formula & case & theory & remark & electronic energy of the third intermediate relative to the separated reactants, with the bond whole and a new group other than water on the metal [kJ/mol] \\
\hline
aqueous-phase scission of the titanium–oxygen bond in TiF₃-OTi(OH)₃ (a molecular model for TiO₂) by the HF₂⁻ ion & pathway with the entering group first bound to the metal, at 1 M etchant with 3 more explicit waters & ωB97M-V/SMD//B3LYP-D4 & this method missed its lab check; includes the metal's uptake of water; the metal may hold too few waters; forms with a further bridge, which can be much lower, were left out & -186.2 \\